{"formula": "NiTi₂O₅", "sg": "C2/c", "xc": "r2SCAN+U", "Ni-projected ⟨ωph⟩ [1/cm]": 218, "Ti-projected ⟨ωph⟩ [1/cm]": 312, "O-projected ⟨ωph⟩ [1/cm]": 447}
{"formula": "delafossite CuScO₂", "sg": "R3̄m", "xc": "r2SCAN meta-GGA", "root mean square displacement (RMSD) of oxygen atoms along a single axis at 0 K [pm]": 5.2, "root mean square displacement (RMSD) of oxygen atoms along a single axis at 300 K [pm]": 7.7, "root mean square displacement (RMSD) of scandium atoms along a single axis at 0 K [pm]": 4.2, "root mean square displacement (RMSD) of scandium atoms along a single axis at 300 K [pm]": 7.7, "root mean square displacement (RMSD) of copper atoms along a single axis at 0 K [pm]": 5.2, "root mean square displacement (RMSD) of copper atoms along a single axis at 300 K [pm]": 12.3}